First-principles data

NbI4 [Cmc21] / r2SCAN+rVV10 / average net Bader charge per Nb atom: 1.56 e / average net Bader charge per I atom: -0.39 e
Cs2Sr(CO3)2 [R-3m] / r2SCAN shifted to the HSE06 gap / index of refraction at 589 nm for light polarized perpendicular to the c-axis: 1.69 / c-axis refractive index at 589 nm: 1.55
LiMoO₈Sb₂ [Cmmm] / r2SCAN+U / Mo-site μ_spin magnitude (incl. SOC): 0.52 μB
F₅Pd₂Rb [Imma] / DFT (r2SCAN) / band gap pressure coefficient: -15.4 meV/GPa / calculated volume deformation potential of the band gap aV: 0.58 eV / calculated volume deformation potential of the minimum direct band gap: 1.07 eV / d ln M/d ln V: 0.00 / B: 37.4 GPa
Cu₃Zn₉Zr₂ [Cmcm] / DFT (r2SCAN) / enthalpy of formation: -0.22 eV/atom
Sr3Pt7Si2 [R-3m] / DFT (r2SCAN) / D(EF): 0.33 per eV per atom
Y3In2Ga3O12 [Ia-3d] / DFT (r2SCAN) / energy offset between the first and second valence bands: 0.00 eV
1T-SSeV / r2SCAN+rVV10 / worst-axis resistivity scaling figure of merit ρ0 × λ: 443 ×10⁻¹⁶ Ω m² / transport spin polarization: -48 %
CuMnRbSe₂ [I-4m2] / DFT (r2SCAN) / conduction-band density-of-states effective mass: 0.30 m_0 / effective density of states in the conduction band at 300 K: 4.1e+18 per cm³ / energy of the next same-spin conduction band above the lowest conduction band: 0.22 eV / hole eff. mass: 1.2 m_0 / density-of-states mass md* for holes: 2.8 m_0 / effective DOS Nv (T = 300 K): 1.2e+20 per cm³
Br₈NbRb₃ [P6₃mc] / r2SCAN+rVV10 / volume: 34.2 A^3/atom
Na2Cr2VTe6 [C2/m] / r2SCAN+rVV10 / mean Na Bader volume: 10.2 Å^3 / mean Cr Bader volume: 12.1 Å^3 / mean V Bader volume: 11.9 Å^3 / mean Te Bader volume: 40.5 Å^3
NiPdF2 [R-3m] / r2SCAN+U+rVV10 / interband imaginary permittivity ε″ at 3 eV: 2.3 / interband imaginary permittivity ε″ at 5 eV: 0.98
F₅NpTl [Immm] / r2SCAN+U / enthalpy of formation: -3.32 eV/atom
O₆SbTlU [Imma] / DFT (r2SCAN) / electric field gradient Vzz at Tl: -18.0 ×10²¹ V/m² / EFG asymmetry parameter η at the Tl site: 0.14 / electric field gradient Vzz at U: -26.8 ×10²¹ V/m² / EFG asymmetry parameter η at the U site: 0.19 / electric field gradient Vzz at Sb: -2.48 ×10²¹ V/m² / EFG asymmetry parameter η at the Sb site: 0.78
Au₂Ge₃ [P6₃/mmc] / DFT (r2SCAN) / enthalpy of formation: 0.16 eV/atom
GeHfNi₅ [P4/mmm] / DFT (r2SCAN) / reflectance at a wavelength of 450 nm: 58 % / reflectance at a wavelength of 550 nm: 62 % / reflectance at a wavelength of 633 nm: 63 % / reflectance at a wavelength of 650 nm: 63 %